According to optB88-vdW, ilmenite (TiFeO3) has a magnetic moment of 0.80 μB per atom. According to rVV10, Ge2VAsS5 in P3m1 (same cell size and shape as Ge2VSbS5) has a magnetic moment of 0.22 μB per atom. At the PBE+U level, Li2CoTi3O8 in R-3m shows a magnetic moment of 0.00 μB per atom. At the PBE+D3(BJ) level, CdCl2-type NiCl2 (at 4.5 GPa) shows a magnetic moment of 0.67 μB per atom.